DFT results

Task: estimate the WC result for BaHgSn (P6̄m2, No. 187) (remark: without LO-TO splitting).
Answer: highest-frequency Γ mode without LO–TO splitting 157 cm⁻¹

Task: estimate the RPA@PBEsol result for Fe₃OPd (Pm3̄m, No. 221) (remark: doubtful: it includes the strain energy of another functional's geometry).
Answer: ΔHf -0.39 eV per atom

Q: What does r²SCAN give for CdHg₄Se₄Te (I4̄m2, No. 119) (remark: without LO-TO splitting)?
A: The highest-frequency Γ mode without LO–TO splitting is 174 cm⁻¹.

Q: What does HSE give for Cu2O3 (Fdd2) (on the lattice of Ag2O3)?
A: The theoretical lowest direct bandgap is 1.134 eV.

Task: estimate the GGA-PBEsol result for InB4PSb2As2 (P1) (remark: doubtful).
Answer: average electronic part of the relative permittivity 14.17 and orientationally averaged refractive index in the long-wavelength limit 3.764

Q: What does r2SCAN+SOC give for TaRu2 (I4/mmm)?
A: The N(E) within ~0.2 eV of EF is 0.762 states/eV per atom and the mean carrier speed at the Fermi energy is 4.128 10⁵ m/s.

Q: What does HSE give for Cu₂GeHgS₂Te₂ (C2, No. 5) (under biaxial strain of +1% in the (010) plane)?
A: The theoretical lowest direct bandgap is 0.734 eV, the ΔE vs. the undeformed cell is 1.009 meV atom⁻¹ and the average in-plane stress (tensile positive) is 0.669 GPa.

Q: What does r²SCAN give for AgCu₃K₄ (Pmm2, No. 25)?
A: The ΔHf is 0.30 eV per atom.